Calculated properties

Au3GeS4 (I-42m)
functional: DFT (PBEsol)
enthalpy of formation: -0.03 eV/atom

NbIn3 (I4/mmm)
functional: PET-OMat-S (machine-learned potential)
enthalpy of formation: 0.07 eV/atom

HgRh2NiC (P4/mmm)
functional: MS1
enthalpy of formation: 0.17 eV/atom

AgHfPO5 (C2/c)
functional: r2SCAN+D3(BJ)
remark: doubtful: it includes the strain energy of another functional's geometry
enthalpy of formation: -2.56 eV/atom